DFT results

Formula, Space group, Functional, Remark, ΔHf [eV atom⁻¹]
SnSTe, "Aem2, orthorhombic", rev-vdW-DF2, -, -0.22
Ga2In2Te5Se, "P1, triclinic", PET-OMat-S (machine-learned potential), -, -0.36
Al4NP2Sb, "P3m1, trigonal", PBEsol, -, -0.35
Pb2Hg2S3Se, "R3m, rhombohedral", PBEsol+D3, doubtful: it includes the strain energy of another functional's geometry, -0.51